crystal	functional	Al-Br distance in the transition state (breaking bond) [Å]	magnitude of the transition state's imaginary frequency (rigid slab) [cm-1]	net Bader charge on the adsorbate in the transition state [e]	zero-point correction to the forward barrier [eV]
Al(C2H5)Br2* → Al(C2H5)Br* + Br* over the clean Al-terminated D023-ZrAl3(110) surface	rev-vdW-DF2	3.05	40	-1.17	-0.01